Simulation summary

formula, space group, method, result
BaS2Se, "P-421m, #113", r²SCAN+rVV10, rate of change of the band gap with pressure -3.0 meV/GPa; calculated derivative of the band gap with respect to ln V 0.12 eV; calculated volume deformation potential of the minimum direct band gap 0.12 eV; B 41.2 GPa
Ca2CuF8, "C2/m, #12", r2SCAN, rate of change of the band gap with pressure -5.6 meV/GPa; calculated derivative of the band gap with respect to ln V 0.40 eV; calculated volume deformation potential of the minimum direct band gap 0.26 eV; logarithmic derivative of the magnetic moment with respect to volume 0.03; B 70.9 GPa